DFT results

Within DFT (PBEsol), NbVW (space group P4/nmm, tetragonal) is found to have a lowest optical phonon frequency at Γ (imaginary shown as negative) of 63.10 cm⁻¹, a phonon contribution to the basal-plane electrical resistivity at 300 K of 12.57 μΩ-cm, an e-ph resistivity at 300 K (I ∥ c) of 26.47 μΩ-cm, a dimensionless electron–phonon coupling λ_el-ph of 0.734 and a mean free path of electrons at 300 K of 4.707 nm.
SrZrTeO6 (space group P312, trigonal) was studied in HSE06 hybrid DFT, where its theoretical minimum direct band gap equals 4.625 eV.
Within HSE06 hybrid DFT, BaCaCu2Ag2 (space group P-3m1) is found to have a volume per atom of 25.0 A^3/atom.
Within r2SCAN meta-GGA, scandium orthoarsenate (space group I41/a, tetragonal) is found to have a volume per atom of 10.3 A^3/atom.
ZrSi2C3 (space group Imm2) (on the lattice of TiSi2C3) was studied in DFT-LDA, where its theoretical energy gap equals 0.25 eV.
Nb4CN3 (space group P2/m, monoclinic) was studied in MACE-MPA-0 (machine-learned potential), where its formation energy from the elements equals -0.92 eV/atom.
Within DFT (PBEsol), LaCu2BiO2Se2 (space group P4mm, tetragonal) is found to have a theoretical minimum direct band gap of 0.305 eV.
Ti3Ta6MoW2 (space group Immm, orthorhombic) was studied in DFT (PBEsol), where its bulk modulus K equals 196 GPa.
Ge2CdS2Te (space group P3m1, trigonal) was studied in DFT (PBEsol), where its volume per atom equals 21.7 A^3/atom.
Within SCAN+rVV10, Hf2TiSSe5 (space group Cm) is found to have a theoretical energy gap of 0.27 eV.
Within HSE06 hybrid DFT, HfW5Ga2 (space group P-4m2, tetragonal) is found to have a bulk modulus K of 242 GPa.
Within DFT (PBEsol), AgCuBi (space group C2/m, monoclinic) is found to have an electronic density of states near the Fermi level (within about 0.2 eV) of 0.407 states/eV per atom, a VRH shear modulus G of 17.51 GPa, a VRH Young's modulus of 48.06 GPa, an isotropic Poisson ratio (VRH) of 0.373, an aggregate compressional wave velocity V_P of 2.878 km/s and a polycrystalline transverse sound velocity of 1.296 km/s.
Within HSE06 hybrid DFT, GaAl2BN4 (space group Pm, monoclinic) is found to have a theoretical minimum direct band gap of 4.128 eV, a VRH shear modulus G of 132.0 GPa, a VRH Young's modulus of 333.4 GPa, an isotropic Poisson ratio (VRH) of 0.262, a H_V (empirical estimate) of 19.94 GPa and an aggregate compressional wave velocity V_P of 9.862 km/s.
ScAl2F9 (space group P-3m1) was studied in AM05 (remark: doubtful), where its directional harmonic mean hole mass ⟨1/m_h*⟩⁻¹ equals 2.756 m_e.
Within HISS, ScInN2 (space group Cm) is found to have an electron band mass of 0.29 m_e.
HfSn4S6Se4 (space group P3m1, trigonal) was studied in rVV10, where its theoretical energy gap equals 0.31 eV.
RbF2 (space group I4/mmm) (+3% uniaxial strain along [100]) was studied in HSE06 hybrid DFT, where its electronic density of states near the Fermi level (within about 0.2 eV) equals 1.251 states/eV per atom and its Fermi velocity averaged over the Fermi surface equals 1.420 10⁵ m/s.
Al4N3P (space group P-43m, cubic) (under 8 GPa) was studied in revPBE0 (remark: doubtful), where its theoretical energy gap equals 1.24 eV.
Within r2SCAN+D3(BJ)-ATM, Mg3TiRh4 (space group P4/mmm) is found to have a theoretical energy gap of 0.00 eV.
Within r2SCAN meta-GGA, Al3P2As (space group P-4m2, tetragonal) (under 2 GPa) is found to have a volume per atom of 20.8 A^3/atom.
Ga2SbAs (space group Cm, monoclinic) was studied in MS-B86bl, where its theoretical energy gap equals 0.20 eV. Experimentally, GaAs0.5Sb0.5 (alloy, F-43m) has a band gap of 0.81 eV.
Sn4SiGe5 (space group Imm2, orthorhombic) (under biaxial strain of -1% in the (010) plane) was studied in DFT (PBEsol), where its electronic density of states near the Fermi level (within about 0.2 eV) equals 0.091 states/eV per atom, its total energy per atom referenced to zero strain equals 1.685 meV per atom and its average in-plane stress (tensile positive) equals -1.019 GPa.
AlZr2Au3 (space group P4/mmm, tetragonal) (in the MgZr2Au3 lattice) was studied in DFT (PBEsol), where its electronic density of states near the Fermi level (within about 0.2 eV) equals 0.722 states/eV per atom, its intraband plasma frequency ω_p (isotropic average) equals 6.220 eV, its free-carrier plasma energy in the ab plane equals 6.794 eV, its product of resistivity and electron mean free path, averaged over directions equals 8.601 10⁻¹⁶ Ω m², its bulk resistivity × MFP, basal plane equals 7.087 10⁻¹⁶ Ω m² and its out-of-plane (c-axis) ρλ product equals 15.02 10⁻¹⁶ Ω m².
Within r2SCAN meta-GGA, Sn4GeS5 (space group R-3m) is found to have a bulk modulus K of 60 GPa.
Hf2ZrSnSe8 (space group P3m1) was studied in PET-OMat-S+D3(BJ) (machine-learned potential), where its bulk modulus K equals 39 GPa.
SnCd3Te4 (space group I-42m) was studied in MS1, where its electron band mass equals 0.26 m_e.
Within HSE06 hybrid DFT, Cu2ZnSnS2Te2 (space group Fmm2, orthorhombic) is found to have a theoretical minimum direct band gap of 0.543 eV.
BaIrO2 (space group Cmcm, orthorhombic) was studied in r2SCAN meta-GGA, where its electronic density of states near the Fermi level (within about 0.2 eV) equals 0.406 states/eV per atom.
Within DFT (PBEsol), TiNb2CN2 (space group Amm2, orthorhombic) is found to have a volume per atom of 10.5 A^3/atom.
Within r2SCAN meta-GGA, BaPtO3 (space group P63mc) is found to have an ω_max(Γ) of the simulation cell of 623.6 cm⁻¹.
Cu2ZnGeSe3Te (space group Cm, monoclinic) (in the Cu2CdGeSe3Te lattice) was studied in HSE06 hybrid DFT (remark: doubtful), where its theoretical energy gap equals 0.56 eV.
Within DFT-LDA, Al2InGaAsSb3 (space group Amm2, orthorhombic) is found to have a bulk modulus K of 55 GPa.